{"formula": "V_O–H complex near the a-HfO2/a-In2O3 interface", "case": "1.0 Å into the amorphous HfO2 from interface 1", "xc": "HISS", "remark": "one site in one model; shallow levels aren't counted; the passivant doesn't stay bonded at the defect; a nearby site is lower; a lower state of another sort isn't counted; its depth differs with its charge", "stable charge state across the a-In2O3 band gap [e]": 3}